Simulation summary

We ran HSE06 on substitutional C on an O site with added H near the amorphous HfO2/amorphous InGaZnO4 interface (6.1 Å into the amorphous InGaZnO4 from interface 1) (remark: one site in one model; includes a wider rearrangement of the stack; an unsure charge correction; the passivant doesn't stay bonded at the defect; its depth differs with its charge; not checked against measurements) and found that its binding energy with respect to atomic H (positive = exothermic binding) at E_F = E_V of amorphous InGaZnO4 is 5.32 eV, its binding energy of H relative to a free H atom (positive if bound), Fermi level at midgap of amorphous InGaZnO4 is 4.01 eV and its binding energy of H relative to a free H atom (positive if bound), Fermi level at the CBM of amorphous InGaZnO4 is 2.70 eV. When a V_O–H complex near the m-HfO2(001)/a-SiO2 interface (0.7 Å into the monoclinic HfO2 from interface 1) is calculated with HISS (remark: one site in one model; the defect moves or rebonds away from this site; its rebonding leaves an atom further out short of a bond; includes a wider rearrangement of the stack; not checked against measurements), the binding energy E_b referenced to an isolated H atom, positive for a bound state, with the defect charge unchanged at 0 is 3.34 eV, the binding energy E_b referenced to an isolated H atom, positive for a bound state, with the defect charge unchanged at -1 is 3.66 eV and the binding energy (positive if bound) relative to a free H atom (Fermi level at the CBM of monoclinic HfO2) is 3.04 eV. We ran HISS on an arsenic dangling bond with two Ga neighbours and one Al neighbour plus an added H atom, near an Al2O3/GaAs(001) (As-terminated) interface (1.0 Å into the GaAs from interface 2, the lower As-terminated (001) face of GaAs against Al2O3) (remark: one site in one model; a lower structure may be missing; a nearby site is lower; a lower state of another sort isn't counted; not checked against measurements) and found that its binding energy E_b referenced to an isolated H atom, positive for a bound state, with the defect charge unchanged at +1 is 0.85 eV. We ran HISS on an N vacancy near the Si3N4-on-Si(001) interface after H addition to the defect (0.3 Å into the amorphous Si3N4 from interface 1) (remark: one site in one model; the defect moves or rebonds away from this site; includes a wider rearrangement of the stack; not checked against measurements) and found that its binding energy E_b referenced to an isolated H atom, positive for a bound state, with the defect charge unchanged at +1 is 1.38 eV. When an interfacial N dangling bond backed by two Si and one Ga, with H added, in Si3N4 on the polar faces of GaN (1.3 Å into the amorphous Si3N4 from interface 1, the Ga face, (0001), of GaN against Si3N4) is calculated with HSE06 (remark: one site in one model; the carrier is trapped on other atoms nearby; a lower structure may be missing; a form with H as a separate proton is probably lower; not checked against measurements), the binding energy E_b referenced to an isolated H atom, positive for a bound state, with the defect charge unchanged at 0 is 4.51 eV. We ran HISS on N on Si's site with added H near the interface of SiO2 on Si(001) (model 2) (0.8 Å into the amorphous SiO2 from interface 1) (remark: one site in one model; includes a wider rearrangement of the stack; not checked against measurements) and found that its binding energy E_b referenced to an isolated H atom, positive for a bound state, with the defect charge unchanged at -1 is 1.33 eV. We ran HSE06 on an Al dangling bond (backed by three N) with added H near the interface of Si3N4 on the polar faces of Al0.25Ga0.75N (0.7 Å into the Al0.25Ga0.75N from interface 1, the metal face, (0001), of Al0.25Ga0.75N against Si3N4) (remark: one site in one model; a lower structure may be missing; a form with H as a separate proton is probably lower; not checked against measurements) and found that its binding energy E_b referenced to an isolated H atom, positive for a bound state, with the defect charge unchanged at 0 is 3.60 eV and its energy cost of removing the bound H as a free atom with the Fermi energy at the valence band edge E_v of Al0.25Ga0.75N is 0.40 eV. When V_O+H near the SiO2/4H-SiC polar-face interfaces (0.7 Å into the amorphous SiO2 from interface 2, the C face, (000-1), of 4H-SiC against SiO2) is calculated with r2SCAN (remark: one site in one model; not checked against measurements), the binding energy E_b referenced to an isolated H atom, positive for a bound state, with the defect charge unchanged at +1 is 4.32 eV, the binding energy E_b referenced to an isolated H atom, positive for a bound state, with the defect charge unchanged at 0 is 2.45 eV, the binding energy E_b referenced to an isolated H atom, positive for a bound state, with the defect charge unchanged at -1 is 3.55 eV, the energy released on capture of an isolated hydrogen atom from vacuum (E_F − E_V = 0 in 4H-SiC) is 3.39 eV, the E_bind(H) (isolated-atom reference, exothermic positive, E_F at midgap of 4H-SiC) is 2.45 eV and the H removal energy referenced to the free atom at E_F = E_v + E_g of 4H-SiC (positive if bound) is 2.77 eV. We ran HSE06 on missing O atom with H added, near the boundary of amorphous HfO2 on amorphous Al2O3 (0.1 Å into the amorphous Al2O3 from interface 1) (remark: one site in one model; not checked against measurements) and found that its binding energy E_b referenced to an isolated H atom, positive for a bound state, with the defect charge unchanged at 0 is 2.83 eV, its binding energy E_b referenced to an isolated H atom, positive for a bound state, with the defect charge unchanged at -1 is 3.16 eV and its binding energy of H relative to a free H atom (positive if bound), Fermi level at the CBM of amorphous HfO2 is 3.14 eV. We ran r2SCAN on Ti_Si with additional H near the interface of HfO2/SiO2 on strained Si0.75Ge0.25(001) (strained to Si) (3.2 Å into the Si0.75Ge0.25 from interface 1, the upper (001) face of Si0.75Ge0.25 against SiO2) (remark: one site in one model; not checked against measurements) and found that its binding energy E_b referenced to an isolated H atom, positive for a bound state, with the defect charge unchanged at -1 is 2.37 eV, its H binding energy E_b (free-atom reference, positive if bound, E_F at Si0.75Ge0.25 midgap) is 2.25 eV and its energy gain on capture of a neutral H atom from vacuum (Fermi level at the Si0.75Ge0.25 conduction-band minimum, positive if exothermic) is 2.37 eV. We ran HISS on C on O's site with added H near the interface of amorphous HfO2 on amorphous In3GaZn2O8 (2.5 Å into the amorphous In3GaZn2O8 from interface 1) (remark: one site in one model; not checked against measurements) and found that its binding energy E_b referenced to an isolated H atom, positive for a bound state, with the defect charge unchanged at -1 is 4.27 eV. When an In dangling bond (backed by two As and two O) with added H near the interface of Al2O3 on In-terminated InAs(001) (1.0 Å into the InAs from interface 1, the upper cation-terminated (001) face of InAs against Al2O3) is calculated with HISS (remark: one site in one model; a lower structure may be missing; not checked against measurements), the energy gain on capture of a neutral H atom from vacuum (Fermi level at the InAs conduction-band minimum, positive if exothermic) is 0.85 eV.